Computed values

According to LDA, germanium disulfide (No. 122) (+1% biaxial strain parallel to (100)) has an electron effective mass m* of 0.69 m0.
According to PBEsol+D3(BJ), bismuth selenide (No. 159) (+1% biaxial strain parallel to (10-10)) has an electron effective mass m* of 0.25 m0. When unstrained Bi2Se3 (R-3m) is measured, the electron mass is 0.16 m_e (density-of-states, from transport, extrapolated to band edge).
According to optB88-vdW, LaAuO2 (No. 58) (+1% biaxial strain parallel to (010)) has an electron effective mass m* of 0.46 m0.
At the mBJ level, γ-tellurium dioxide shows an electron effective mass m* of 0.82 m0.